[r²SCAN+rVV10] EtOH adsorbed on amorphous Ta2O5 with 4.7 OH per nm², coverage 0.79 per nm², intact (remark: one small patch, and a learned potential made the glass; the surface is metastable, as it has a lower form): length of the shortest adsorbate-to-surface O-Ta bond = 2.25 Å, largest-magnitude change in C-O bond length on adsorption (signed) = 0.032 Å, largest-magnitude change in C-H bond length on adsorption (signed) = -0.012 Å, largest-magnitude change in O-H bond length on adsorption (signed) = 0.011 Å